[r2SCAN+rVV10] OH-terminated α-cristobalite SiO2(101) with 4.9 OH nm⁻² as single silanols, reaction Mg-O-H* + Sn(NMe2)4 → Mg-O-Sn(NMe2)3* + HNMe2 (next cycle's ligand exchange; following O-H* + MgCp2 → O-Mg(C5H5)* + CpH and then O-Mg(C5H5)* + H2O → O-Mg(OH)* + CpH; the grafted Mg is bonded to two O and one OH of the surface), simulation box cross-sectional area: 1.63 nm2 (remark: the reference surface relaxed to a lower form; the starting fragment isn't quite the equation's): ZPE correction to the activation energy relative to the adsorbed state = 0.05 eV, vibrational zero-point contribution to the saddle-point energy relative to the reactants at infinite separation = 0.08 eV, vibrational zero-point energy of the separated products relative to the separated reactants = -0.01 eV
[r2SCAN+rVV10] β-Si3N4(0001) with 6.0 NH2 and 6.0 NH per nm², reaction Ga-N-H* + SiH2Cl2 → Ga-N-SiH2Cl* + HCl (next cycle's ligand exchange; following N-H* + GaMe3 → N-GaMe2* + CH4 and then N-GaMe2* + NH3 → N-GaMe(NH2)* + CH4 and then N-GaMe(NH2)* + NH3 → N-Ga(NH2)2* + CH4; the grafted Ga is bonded to one N and one NH2 of the surface), 1.50 nm² cell: ZPE correction to the activation energy relative to the adsorbed state = -0.06 eV, vibrational zero-point contribution to the saddle-point energy relative to the reactants at infinite separation = 0.02 eV, ZPE contribution to the adsorption energy of the intact reactant = 0.08 eV, vibrational zero-point energy of the separated products relative to the separated reactants = -0.13 eV
[r2SCAN+rVV10] 2×1 reconstruction of the clean Ge(001) surface, reaction Si3H8(g) → Si3H7* + H* (dissociative adsorption) at the two atoms of one dimer (bare Ge and bare Ge), slab model with a 2.56 nm² lateral cell: ZPE correction to the activation barrier, relative to the adsorbed state = -0.05 eV, change in the transition-state energy on including ZPE, versus separated reactants = -0.04 eV, change in zero-point energy on adsorption, before reaction = 0.01 eV, change in the product's energy relative to the separated reactants on including ZPE = 0.02 eV